We ran r2SCAN on Pb substituting for Au in ScAuSnS2Se [Cmcm] (1 in 6) (remark: doubtful) and found that its substitution energy is 0.52 eV.
We ran r2SCAN on a (010) slab of HgZn<sub>2</sub>Te<sub>3</sub> [Cc] (film 13.2 angstroms in thickness) and found that its CBM depth below vacuum is 3.84 eV.
We ran HSE06 on neutral argon in an interstitial position in SrPd<sub>2</sub>In [P6<sub>3</sub>/mmc] (supercell of 32 atoms) and found that its DOS within ~0.4 eV of E<sub>F</sub> is 0.371 states/eV per atom.
We ran MACE-MPA-0 (machine-learned potential) on ZnTaNbN4 [Imma] and found that its formation energy from the elements is -0.74 eV atom⁻¹.